Computed values

Formula & System & Functional & Remark & Lower end of the Rh–Rh bond-length range [Å] & Longest Rh-Rh bond distance [Å] & Rh–Cl bond length to the adsorbate [Å] \\
\hline
clean Rh(111) surface & surface Rh atom (bonded to 9 Rh, and to Cl of the adsorbate; level with the adsorbate-free surface's top heavy atom; one of 5 alike) beside reacted GaCl3 (split into ClGa (on Rh) and 2 × Cl (on Rh)), adsorbed at an areal density of 1.01/nm² & r2SCAN+rVV10 & other products may be lower & 2.62 & 2.77 & 2.42 \\